DFT results

A randomly mixed alloy of Al0.25Pd0.75F3 in R-3c was studied in DFT-HSE06, where its computed electronic band gap equals 1.2 eV.
Within DFT-HSE06, substitutional C adjacent to substitutional C (C_Ge–C_Ge) in diamond-cubic germanium is found to have a net spin moment at charge 0 of 0 μB, a net spin moment at charge -1 of 1 μB and a net spin moment at charge -3 of 1 μB.
A (001)-oriented surface of intermetallic Fe3Co in Cmcm (top layer Fe3Co, then Fe3Co) was studied in DFT-r2SCAN, where its magnetization integrated within the sphere around each topmost Fe atom equals 2.99 μB and its magnetization integrated within the sphere around each topmost Co atom equals 1.96 μB.
P migration by the interstitial mechanism in Si3N4 in P63/m (β-phase, charge +1) was studied in DFT-HSE06, where its migration energy along [0 0 1] equals 0.42 eV.
Within r2SCAN with HSE06 band edges, K on Ba's site in yavapaiite-type BaGe(PO4)2 in C2/m (remark: further charges may be stable) is found to have an emission bandwidth at 300 K for electron capture by a center of charge 0 of 0.82 eV.
Within r2SCAN with HSE06 band edges, a Zr-on-Ca antisite defect (Zr_Ca) in CaZrS3O12 in R3c (in the growth that favours it most) (remark: further charges may be stable) is found to have an energy of formation for net charge +2 with the electron chemical potential at the VBM of -5.66 eV.
Within DFT-HSE06, the H interstitial (H_i) in silver indium gallium selenide Ag2InGaSe4 in I-4 is found to have a charge-state transition level (1+/0) referenced to the VBM of 1.17 eV and a charge-state transition level (1+/0) under the CBM of 0.01 eV.
A vacant Bi site (Va_Bi) in Ti3Bi6TeO18 in P1 (site 1a at 0.28 0.48 0.61) was studied in r2SCAN with HSE06 band edges, where its charge-state transition level (1+/0) referenced to the VBM equals 0.70 eV and its charge-state transition level (1+/0) under the CBM equals 3.05 eV.